Simulation summary

When a slab model of the orthorhombic Pca21 ZrO2 (001) surface (free-standing, 8 cation layers) (polar axis c, with 2 H2O taken up on each face per 27 Å² cell, faces named by its polarization as cut) is calculated with HSE06 on r2SCAN+rVV10 geometries (remark: not checked against measurements; the film left that phase as it relaxed, and what it became depends on the search), the surface excess energy per unit area relative to the parent crystal and gaseous H2O at 0 K, averaged over both sides is -0.203 J/m^2 and the energy with respect to the bulk monoclinic (P21/c) phase and isolated H2O at 0 K is 20.4 meV per cation.

When a slab model of the orthorhombic Pca21 Hf0.5Zr0.5O2 (001) surface (free-standing, 6 cation layers) (polar axis c, Hf and Zr in alternate planes, with 3 H2O taken up on each face per 26 Å² cell, faces named by its polarization as cut) is calculated with one-shot HSE06 on r2SCAN+rVV10 orbitals and geometries (remark: not checked against measurements; the film left that phase as it relaxed, and what it became depends on the search), the surface excess energy per unit area relative to the parent crystal and gaseous H2O at 0 K, averaged over both sides is -0.420 J/m^2 and the energy with respect to the bulk monoclinic (P21/c) phase and isolated H2O at 0 K is -48.8 meV per cation.